Simulation summary

According to r²SCAN ΔSCF on r²SCAN+rVV10 geometries, a surface Zn atom (bonded to 4 O; 1.3 Å below the adsorbate-free surface's top heavy atom) beside the adsorbed product of the step O-Sn(OMe)3* + H2O → O-Sn(OH)(OMe)2* + MeOH (earlier: Sn(OMe)4 monomer binds at O-H and loses OMe as MeOH) on (0001) face of wurtzite-structure ZnO after hydroxylation, carrying 5.6 OH bridges per nm² (coverage 0.92 per nm²) (remark: its lab check passed, but had no case like this; the slab has an unscreened polarization field; the slab's own field lowers the top's lines by roughly 0.2 eV against the substrate's; its calibration, in a metal, may not carry over; the product may have lower forms) has a binding energy Eb of the zinc 2p3/2 level with respect to the vacuum level of the surface without adsorbates (calibrated to one measured line) of 1024.76 eV.